Simulation summary

[HSE06] Ti2SnN (R3m): calculated band gap Eg = 0.00 eV